HSE06 run on HfCuGe2 (100) surface in P4/nmm, No. 129, 3.8 Å thick film (remark: doubtful: it includes the strain energy of another functional's geometry) finished: surface formation energy = 1.45 J m⁻²
PBEsol run on Fe2CoPt (100) surface in I-4m2, No. 119, 3.6 Å thick film finished: surface formation energy = 2.53 J m⁻²
LDA run on MnFe2Ni3 (100) surface in C2/m, No. 12, 14.9 Å thick film (remark: doubtful: it includes the strain energy of another functional's geometry) finished: surface formation energy = 3.04 J m⁻²
PBEsol run on AcTlSe2 (10-10) surface in R-3m, No. 166, 13.0 Å thick film finished: surface formation energy = 0.58 J m⁻²
r²SCAN run on Mg3La3IrPd2 in P-62m, (10-10) surface, 6.5 Å film (remark: doubtful: it includes the strain energy of another functional's geometry) finished: surface formation energy = 0.98 J m⁻²
HSE06 run on Pd2Ge3 (100) surface in Pnma, No. 62, 8.4 Å thick film (remark: doubtful: it includes the strain energy of another functional's geometry) finished: surface formation energy = 1.50 J m⁻²
LDA run on WRhPt (110) surface in I4mm, No. 107, 5.8 Å thick film (remark: doubtful: it includes the strain energy of another functional's geometry) finished: surface formation energy = 3.36 J m⁻²
N12 run on cesium hexachloroplumbate(IV) in P-3m1, No. 164, (10-10) slab, 6.3 Å thick film finished: surface formation energy = 0.05 J m⁻²
HSE06 run on W5Mo4 (100) surface in C2/m, No. 12, 4.7 Å thick film (remark: doubtful: it includes the strain energy of another functional's geometry) finished: surface formation energy = 4.26 J m⁻²
PBEsol run on K2Li2SnTe4 (110) surface in Fmm2, No. 42, 8.6 Å thick film finished: surface formation energy = 0.23 J m⁻²
SevenNet-l3i5+D3(BJ) (machine-learned potential) run on TaAsO5 (100) surface in P4/n, No. 85, 13.3 Å thick film finished: surface formation energy = 1.21 J m⁻²
MACE-MPA-0 (machine-learned potential) run on CoPdGe2Si2 (11-20) surface in R3m, No. 160, 4.0 Å thick film finished: surface formation energy = 0.91 J m⁻²
PBEsol run on CsLi2Sb in Pmmn, (100) surface, 4.8 Å film finished: surface formation energy = 0.38 J m⁻²
r²SCAN run on W2P3 (001) surface in C2/m, No. 12, 7.6 Å thick film finished: surface formation energy = 1.89 J m⁻²
HSE06 run on Cd2P3I in C2/c, (010) surface, 9.3 Å film finished: surface formation energy = 0.73 J m⁻²
optPBE-vdW run on La2AuGe (110) surface in Fm-3m, No. 225, 5.3 Å thick film (remark: doubtful: it includes the strain energy of another functional's geometry) finished: surface formation energy = 0.83 J m⁻²
HSE06 run on BaCu2Al in R-3m, (10-10) surface, 7.4 Å film (remark: doubtful: it includes the strain energy of another functional's geometry) finished: surface formation energy = 1.00 J m⁻²
PBEsol run on NbW2Mo4 (100) surface in I4mm, No. 107, 7.9 Å thick film (remark: doubtful: the cell's symmetry or starting geometry may have kept it from a lower structure) finished: surface formation energy = 3.81 J m⁻²
HSE06 run on Ga2Al2AsSb3 (010) surface in Cm, No. 8, 6.4 Å thick film finished: surface formation energy = 0.63 J m⁻²
HSE06 run on Au2CuSn3 (11-20) surface in P6_322, No. 182, 7.4 Å thick film (remark: doubtful: it includes the strain energy of another functional's geometry) finished: surface formation energy = 0.70 J m⁻²
r2SCAN+SOC run on Zr2AlSi2 (010) surface in C2/c, No. 15, 5.2 Å thick film (remark: doubtful: it includes the strain energy of another functional's geometry) finished: surface formation energy = 1.76 J m⁻²
vdW-DF2 run on Pt5PdCu6 (001) surface in P2/m, No. 10, 6.5 Å thick film (remark: doubtful: it includes the strain energy of another functional's geometry) finished: surface formation energy = 0.82 J m⁻²
r2SCAN+SOC run on BaAuGa (001) surface in P2_13, No. 198, 6.9 Å thick film (remark: doubtful: it includes the strain energy of another functional's geometry) finished: surface formation energy = 0.76 J m⁻²
r²SCAN run on V3Mo in Fm-3m, (110) surface, 4.2 Å film finished: surface formation energy = 2.80 J m⁻²
PBEsol run on Sr2Ag2Ge (010) surface in C2/c, No. 15, 6.0 Å thick film finished: surface formation energy = 0.76 J m⁻²
HISS+SOC run on LuLF (001) surface in I4_1/a, No. 88, 10.5 Å thick film (remark: doubtful: it includes the strain energy of another functional's geometry) finished: surface formation energy = 0.74 J m⁻²
HSE06 run on Y5InTe4 (001) surface in I4/m, No. 87, 9.1 Å thick film (remark: doubtful: it includes the strain energy of another functional's geometry) finished: surface formation energy = 0.51 J m⁻²
MACE-MPA-0 (machine-learned potential) run on Cr4InAlC2 in P-6m2, (11-20) surface, 7.2 Å film finished: surface formation energy = 2.04 J m⁻²
HSE06 run on Sc2Pd2Ga (100) surface in Immm, No. 71, 4.3 Å thick film (remark: doubtful: it includes the strain energy of another functional's geometry) finished: surface formation energy = 1.52 J m⁻²
r²SCAN run on TaAu5 (010) surface in Amm2, No. 38, 5.6 Å thick film (remark: doubtful: the cells may differ in a second way, such as a distortion that only some of them made, so their differences needn't come from the stated change) finished: surface formation energy = 0.92 J m⁻²
PBEsol run on Ti2Se (100) surface in C2/m, No. 12, 13.7 Å thick film finished: surface formation energy = 1.06 J m⁻²
BEEF-vdW run on Pt5Ag (100) surface in Cmmm, No. 65, 7.9 Å thick film (remark: doubtful: it includes the strain energy of another functional's geometry) finished: surface formation energy = 1.60 J m⁻²